Task: estimate the PBE0-D3(BJ)//ωB97X-D3(BJ) result for the gas-phase dissociative electron attachment e⁻ + 2-C5F8 → CF3CF2CCCF2 + F⁻ (parent molecule: octafluoro-2-pentyne) (remark: not checked against measurements).
Answer: thermodynamic threshold energy at 0 K 1.39 eV

Task: estimate the r2SCAN-D4//ωB97X-D3(BJ) result for the gas-phase dissociative ionization e⁻ + CHCl → CCl⁺ + H + 2 e⁻ (remark: a ground state's spin is unsure).
Answer: thermodynamic threshold energy at 0 K 12.45 eV

Q: What does B2GP-PLYP-D3(BJ)//ωB97X-D3(BJ) give for the gas-phase dissociative ionization e⁻ + Mo(NtBu)2(NMe2)2 → Mo(NtBu)2(NMe2) + NMe2⁺ + 2 e⁻ (remark: not checked against measurements; a ground state's spin is unsure; the ion is taken intact, though it has a lower isomer)?
A: The thermodynamic threshold energy at 0 K is 12.26 eV.

Task: estimate the CCSD(T)//ωB97X-D3(BJ) result for the gas-phase reaction e + MoO2Cl(OH) → MoOCl(OH) + O⁺ + 2e (remark: not checked against measurements; a large triples correction).
Answer: thermodynamic threshold energy at 0 K 19.87 eV

Task: estimate the B2GP-PLYP-D3(BJ)//ωB97X-D3(BJ) result for the gas-phase dissociative electron attachment e⁻ + GaH(OMe) → Ga(OMe) + H⁻ (remark: not checked against measurements).
Answer: thermodynamic threshold energy at 0 K 0.47 eV

Q: What does r2SCAN-D4//ωB97X-D3(BJ) give for the gas-phase dissociative electron attachment e⁻ + Rh(NMe2)3 → Rh(NMe2)2⁻ + NMe2 (remark: not checked against measurements; a ground state's spin is unsure)?
A: The thermodynamic threshold energy at 0 K is 1.55 eV.

Q: What does B2GP-PLYP-D3(BJ)//ωB97X-D3(BJ) give for the gas-phase ion-pair formation e⁻ + SiPh(OMe)3 → Si(OMe)3⁺ + Ph⁻ + e⁻ (remark: not checked against measurements)?
A: The thermodynamic threshold energy at 0 K is 9.53 eV.

Task: estimate the PBE0-D3(BJ)//ωB97X-D3(BJ) result for the gas-phase ion-pair formation e⁻ + nPrNH2 → C2H5⁻ + CH2NH2⁺ + e⁻ (parent molecule: propylamine) (remark: not checked against measurements).
Answer: thermodynamic threshold energy at 0 K 10.05 eV